V2CS [R-3m], Se substituting for S, 1 in 7
functional: r²SCAN
lattice constant a: 3.118 Å
lattice constant c: 16.48 Å
mean distance from the doped site to its 6 nearest neighbours: 2.561 Å
change in volume per atom: 1.217 %

cubic perovskite BaZrO3, Na(Zr), site fraction 1/8
functional: HSE06
remark: doubtful
net spin moment of the cell: 3 μB

Ti4ZnInN2 [P-6m2]
functional: r²SCAN
density of states within about 0.4 eV of the Fermi level: 0.446 states/eV per atom

MgSc3Au2 [P4/mmm], neutral Mg(Sc) (14-fold site), 54-atom simulation cell
functional: r²SCAN
density of states within about 0.4 eV of the Fermi level: 0.761 states/eV per atom